Simulation summary

LAK on r²SCAN geometries predicts that an In atom (bonded to 5 O; 3.69 Å from the defect) at an O vacancy holding two H (charge 0; as two H on metals; the missing O was bonded to 4 In; nearest metals In at 1.9 Å, In at 2.1 Å, In at 2.4 Å, In at 2.6 Å and In at 3.4 Å) in amorphous In-Zn mixed oxide with a molar In-to-Zn ratio of 2:1 (remark: such values missed their lab check, which had only other elements; a learned potential made the glass) has a nuclear quadrupole interaction constant C_Q(¹¹⁵In) of -193 MHz.
HSE06 on r²SCAN geometries gives an In atom (bonded to 5 O; 2.91 Å from the defect) at an O vacancy holding one H (charge -1; as H on metal; the missing O was bonded to 2 In, 1 Ga and 1 Zn; nearest metals Zn at 2.0 Å, Ga at 2.1 Å, In at 2.3 Å, In at 2.5 Å and In at 3.2 Å) in amorphous In-Ga-Zn oxide (In:Ga:Zn = 3:1:1) (remark: such values missed their lab check, which had only other elements; a learned potential made the glass; it may ionize in a larger cell; metals trap two of the electrons, and in HSE06 such forms are almost never as stable as charge +1) a nuclear quadrupole interaction constant C_Q(¹¹⁵In) of -110 MHz.
r2SCAN predicts that an In atom (bonded to 5 O and 1 H; to 6 O without the defect; 1.92 Å from the defect) at an O vacancy holding two H (charge 0; as two H on metals; the missing O was bonded to 4 In; nearest metals In at 2.2 Å, In at 2.2 Å, In at 2.2 Å, In at 2.4 Å and In at 3.7 Å) in amorphous In-Ga mixed oxide with a molar In-to-Ga ratio of 3:1 (remark: such values missed their lab check, which had only other elements; a learned potential made the glass; the sign means little, as η is near 1) has a nuclear quadrupole interaction constant C_Q(¹¹⁵In) of -195 MHz and an EFG asymmetry parameter η of 0.93.
r2SCAN predicts that an In atom (bonded to 5 O; 2.54 Å from the defect) at interstitial H (charge -1; as a hydroxyl; nearest metals In at 2.5 Å, In at 2.6 Å, In at 2.7 Å, Ga at 2.8 Å and Ga at 3.1 Å) in amorphous In-Ga oxide (In:Ga = 2:1) (remark: such values missed their lab check, which had only other elements; a learned potential made the glass; metals trap two of the electrons, and in HSE06 such forms are almost never as stable as charge +1; includes a lasting rearrangement of the glass) has a nuclear quadrupole interaction constant C_Q(¹¹⁵In) of -256 MHz and an EFG asymmetry parameter η of 0.16.
LAK on r²SCAN geometries predicts that an In atom (bonded to 5 O; 3.34 Å from the defect) at an O vacancy holding two H (charge +2; as one H on metal and a hydroxyl; the missing O was bonded to 3 In; nearest metals In at 2.0 Å, In at 2.3 Å, In at 2.7 Å, Zn at 2.8 Å and In at 3.5 Å) in amorphous In-Zn mixed oxide with a molar In-to-Zn ratio of 5:1 (remark: such values missed their lab check, which had only other elements; a learned potential made the glass) has a nuclear quadrupole interaction constant C_Q(¹¹⁵In) of 210 MHz.
LAK on r²SCAN geometries gives an In atom (bonded to 6 O; 3.77 Å from the defect) at an O vacancy (charge +2; the missing O was bonded to 1 In and 2 Ga; nearest metals Ga at 1.7 Å, Ga at 2.0 Å, In at 2.5 Å, Ga at 3.0 Å and Ga at 3.0 Å) in amorphous In-Ga mixed oxide with a molar In-to-Ga ratio of 1:2 (remark: such values missed their lab check, which had only other elements; a learned potential made the glass) a nuclear quadrupole interaction constant C_Q(¹¹⁵In) of -164 MHz.
r2SCAN gives an In atom (bonded to 6 O at 2.11 to 2.29 Å) in a-In–Ga–Zn–O with cation ratio In:Ga:Zn = 3:2:1 (pristine, quenched model 3) (remark: such values missed their lab check, which had only other elements; a learned potential made the glass; the sign means little, as η is near 1) a nuclear quadrupole interaction constant C_Q(¹¹⁵In) of 137 MHz and an EFG asymmetry parameter η of 0.99.
r2SCAN predicts that an In atom (bonded to 5 O; 2.98 Å from the defect) at interstitial H (charge -1; as a hydroxyl; nearest metals In at 2.6 Å, In at 2.7 Å, In at 2.7 Å, In at 3.0 Å and In at 3.1 Å) in amorphous In-Ga-Zn oxide (In:Ga:Zn = 4:1:1) (remark: such values missed their lab check, which had only other elements; a learned potential made the glass; it may ionize in a larger cell; metals trap two of the electrons, and in HSE06 such forms are almost never as stable as charge +1) has a nuclear quadrupole interaction constant C_Q(¹¹⁵In) of -174 MHz and an EFG asymmetry parameter η of 0.66.